Calculated properties

We ran DFT-LDA on a PdNi5Al6(001) slab [C2/m] (slab thickness = 18.4 Å) and found that its density of states within about 0.2 eV of the Fermi energy is 0.441 states/eV per atom.
We ran rev-vdW-DF2 on an AlB2-type lutetium diboride(11-20) slab (slab thickness = 11.3 Å) (remark: doubtful) and found that its density of states within about 0.2 eV of the Fermi energy is 0.353 states/eV per atom.
We ran DFT (PBEsol) on substitutional iron on the molybdenum site (next to 3 S, 2 Se and 1 Te) in a sheet of Mo2S2SeTe (12.5% Fe substitution) (remark: doubtful) and found that its electron affinity χ is 4.01 eV.
When a HfSiC2(11-20) slab [R3m] (slab thickness = 8.3 Å) is calculated with DFT-LDA, the electron affinity χ is 3.38 eV.
We ran HSE06 hybrid DFT on a 2D sheet of ordered SnS0.25Se1.75 [Pm] (layer count 2) (remark: doubtful) and found that its ionization potential is 6.54 eV.
When a neutral indium vacancy (site 2 of 3) in In3GaAs2Sb2 [Pm] (32-atom simulation cell, with respect to the elemental phases) is calculated with revPBE (remark: doubtful: it includes the strain energy of another functional's geometry), the E_f is 0.45 eV.
When Au4Pb2P3Sb [Cm] is calculated with PET-MAD-S 1.6 (machine-learned potential), the ΔEf is -0.06 eV/atom.
When substitutional zinc on the gallium site in GaAlO3 [R32] (1 of 8 replaced) is calculated with DFT (PBE), the highest spin magnetic moment among all atomic sites is 0.095 Bohr magnetons.
When a CuPt-ordered InP0.5As0.5(11-20) slab (slab thickness = 8.4 Å) is calculated with DFT-LDA, the ionization potential is 5.21 eV.
When Ru2GaP [P2_1] is calculated with PET-OMAD-S (machine-learned potential), the bulk modulus is 182 GPa.
We ran PET-OMat-S (machine-learned potential) on substitutional sulfur on the bromine site in indium monobromide [Cmcm] (1 of 12 replaced) (remark: doubtful: it includes the strain energy of another functional's geometry) and found that its ΔE_sub is 1.26 eV.
When a sheet of 12R-PbI2 [R-3m] (1 layer) is calculated with PBE+D3(BJ), the mean NN distance is 3.243 Å, the thickness excluding van der Waals radii is 3.834 Å and the length of lattice vector a is 4.531 Å.